Computed values

[r2SCAN+SOC] cubic WSe3 (space group Pm-3m), +1.6% equibiaxial strain in (001) (remark: doubtful): strain energy Es = 7.350 meV atom⁻¹
[HSE06] tetragonal NaIn3P2Te2 (space group P-4m2), (001)-plane biaxial strain: -3%, cell clamped out of plane: calculated Eg (direct) = 1.408 eV, strain energy Es = 17.22 meV atom⁻¹, average in-plane stress (tensile positive) = -3.130 GPa
[PET-OMat-S (machine-learned potential)] monoclinic Sc4PAsSb2 (space group P2/m): K0 = 76 GPa
[LDA] tetragonal TiNbMoZn (space group P4mm), uniaxial strain ∥ [001]: -3%: cell volume per atom = 15 Å³ per atom
[GGA-PBEsol] Fe2CoNi (space group F222): net magnetic moment μ = 1.8 μB/atom
[GGA-PBEsol] orthorhombic Ba2CaAu (space group Amm2): min. optical phonon freq. at Γ (imag. as negative) = 46.18 cm-1
[rVV10] monoclinic TaGaSeCl4 (space group C2) (remark: doubtful): electron effective mass m* = 1.96 m_e
[PET-OMat-S (machine-learned potential)] monoclinic AgCuGa (space group Cc): K0 = 91 GPa
[r2SCAN+D3(BJ)] Pt3TeS3Se2 (space group P3m1): N(E) within ~0.2 eV of EF = 0.124 states/eV per atom
[GGA-PBEsol] triclinic In2P2S2Te5Se (space group P1) (remark: doubtful): ε(0) = 20
[GGA-PBEsol] monoclinic CoNi3Al2 (space group P2/m): N(E) within ~0.2 eV of EF = 0.823 states/eV per atom, spin polarization P close to the Fermi level = -35.61 %, arithmetic mean of the Voigt and Reuss shear moduli = 75.02 GPa, Hill-averaged Young's modulus = 198.5 GPa, largest local spin magnetic moment μ_spin = 1.359 μ_B, isotropic Poisson ratio (VRH) = 0.323
[PBEsol+DMFT] tetragonal TiCoSb (space group P4/nmm): calculated bandgap energy = 0.0 eV
[MACE-MPA-0 (machine-learned potential)] triclinic HfZrTiTeS5 (space group P1) (remark: doubtful: it includes the strain energy of another functional's geometry): E_f = -1.3 eV/atom
[MACE-MPA-0 (machine-learned potential)] tetragonal WPd2Ag (space group P4/mmm), (001)-plane biaxial strain: +1.5%, cell clamped out of plane: strain energy Es = 8.187 meV atom⁻¹, average in-plane stress (tensile positive) = 5.248 GPa
[HSE06] Co4PtNi (space group P6/mmm), at 9 GPa: N(E) within ~0.2 eV of EF = 0.328 states/eV per atom, spin polarization P close to the Fermi level = -36.96 %, largest local spin magnetic moment μ_spin = 2.215 μ_B
[GGA-PBEsol] Cu2Ga4As2Se3S (space group C2): calculated bandgap energy = 0.0 eV